Computed values

- AgCuIn4 in I422, (100) surface, 10.3 Å film: r²SCAN work function 4.0 eV
- LuRu₂Si₂ in I4/mmm, (100) surface, film thickness 4.2 Å: GGA-PBE work function 4.4 eV
- NbWS₃Se, sheet: r²SCAN (remark: doubtful) work function 6.0 eV
- ScNbSe₂Te₂, Sn at the Sc position in a sheet, Sn doping level: 25%: GGA-PBE work function 5.1 eV